Simulation summary

compound  symmetry  functional  ΔE(VB1–VB2) [eV]
La8Ga2Ti2O19  Pm  r²SCAN  0.00
Fr2PbF8  C2/m  r²SCAN  0.00
Cs2PtSe2O6  C2/m  r²SCAN  0.29
Ba3InP3  Cmce  r2SCAN+rVV10  0.00